r²SCAN+SOC run on Bi2TaHf3As2 in P3m1, trigonal finished: cell volume per atom = 21.9 Å3/atom
DFT-HSE06 run on BiLaO4 in C2/c, monoclinic finished: calculated lowest direct bandgap = 2.662 eV
DFT-r2SCAN run on Sn2GeC5 in Imm2, orthorhombic finished: mass density = 5.558 g/cc, average nearest-neighbour interatomic distance = 1.762 Å, lattice parameter a = 6.142 Å, unit-cell edge length b = 6.915 Å, lattice parameter c = 10.42 Å, average distance from the C site to its 4 nearest neighbors = 2.000 Å
DFT-HSE06 run on In2Al4As5Bi in P3m1, -0.75% biaxial strain in the (0001) plane finished: cell volume per atom = 25.7 Å3/atom
DFT-r2SCAN run on Cs2TiF2I4 in C2/m, on the lattice of Cs2TiF2Br4 finished: optical reflectance for 589 nm light = 11.67 %, RI at 589 nm = 2.021, Im(ñ) at 589 nm = 0.161, RI at 193 nm = 2.532, Im(ñ) at 193 nm = 0.729
DFT-HSE06 run on Sn2NiAg5 in R3m, rhombohedral finished: ΔHf = 0.02 eV per atom
rVV10 run on As2Sb2Se3Te3 in P2/m, monoclinic finished: ΔHf = -0.10 eV per atom
WC run on MgSrO4 in C2, monoclinic, (100) plane strained biaxially by +0.5% finished: hole conductivity effective mass (directional harmonic mean) = 1.838 m_0
DFT-HSE06 run on ZnAu3Y4 in P4/mmm, tetragonal, (001) plane strained biaxially by -2% (remark: doubtful) finished: E_strained − E_unstrained = 8.839 meV atom⁻¹
DFT-r2SCAN run on ordered Sr2.5Ca0.5Li2 in P4/mmm, tetragonal finished: calculated energy gap = 0.00 eV
DFT-r2SCAN run on Al2Au2Zn2Sr in R-3m, rhombohedral finished: mass density = 7.680 g/cc, average nearest-neighbour interatomic distance = 2.667 Å, lattice parameter a = 4.337 Å, lattice parameter c = 26.54 Å, average distance from the Zn site to its 10 nearest neighbors = 2.833 Å
PBEsol+DMFT run on Ga2ZnCo9 in P4/mmm, tetragonal, under biaxial strain of -4.5% in the (001) plane, other dimensions fixed finished: maximum long-time d-shell magnetic moment in the paramagnetic phase = 0.552 μ_B, largest instantaneous d-shell magnetic moment = 1.490 μ_B, quasiparticle mass enhancement = 1.914
DFT-PBEsol run on PtFe2 in P-3m1, trigonal, at 5 gigapascals finished: DOS within ~0.2 eV of EF = 1.204 states/eV per atom, spin polarization near EF = -75.27 %, max. atomic spin moment ms = 2.833 μ_B
DFT-r2SCAN run on Rh2Co2Ba2As3P in C2, monoclinic, at 4.5 gigapascals finished: calculated energy gap = 0.00 eV
r²SCAN+D3(BJ) run on C6H6N2O4S in Cc, +1.5% shear strain between [001] and [010] finished: E_strained − E_unstrained = 0.024 meV atom⁻¹, shear stress = 0.038 GPa
rVV10 run on TaPt3Se8 in C2/m, at 2 GPa finished: cell volume per atom = 21.8 Å3/atom